Calculated properties

Formula	Symmetry	Case	Functional	Result
Cu₂HgSrAs₂	P3̄m1, #164	-	r²SCAN	wavenumber of the lowest-lying optical phonon at the Brillouin zone centre (negative if imaginary) 49.77 1/cm
AgFrF₅	C2/m, #12	-	PET-MAD-S 1.6 (machine-learned potential)	wavenumber of the lowest-lying optical phonon at the Brillouin zone centre (negative if imaginary) -57.14 1/cm
fluorite-type SrCl2	Fm-3m	-2.4% uniaxial strain along [110], other dimensions held	HSE06+D3	wavenumber of the lowest-lying optical phonon at the Brillouin zone centre (negative if imaginary) 141.7 1/cm
AgSr₂	I4/mcm, #140	-	PBEsol	wavenumber of the lowest-lying optical phonon at the Brillouin zone centre (negative if imaginary) -28.07 1/cm
CdZn3O4	R-3m	-	PBEsol	wavenumber of the lowest-lying optical phonon at the Brillouin zone centre (negative if imaginary) 79.54 1/cm; direction-averaged lattice contribution to the thermal conductivity at 300 K 4.457 W m⁻¹ K⁻¹; phonon thermal conductivity κph in the plane normal to c at 300 K 4.482 W m⁻¹ K⁻¹; lattice thermal conductivity in the c direction at 300 K 4.407 W m⁻¹ K⁻¹; average lattice thermal conductivity of the isotopically pure crystal at 300 K 4.493 W m⁻¹ K⁻¹
Al₃GaP₃Sb	Cm, #8	-	HISS	wavenumber of the lowest-lying optical phonon at the Brillouin zone centre (negative if imaginary) 71.97 1/cm
Ga₃SbN₃As	P3m1, #156	lattice parameters set to Ga₃AlN₃As values	r²SCAN	wavenumber of the lowest-lying optical phonon at the Brillouin zone centre (negative if imaginary) -27.36 1/cm
Sn₂Cu₂Ca	C2/m, #12	uniaxial strain ∥ [001]: -1%	r²SCAN	wavenumber of the lowest-lying optical phonon at the Brillouin zone centre (negative if imaginary) 94.96 1/cm